We ran GGA-PBEsol on MnKS2 (I-4m2, #119) (remark: not the ground state) and found that its calculated band-gap energy is 0.00 eV.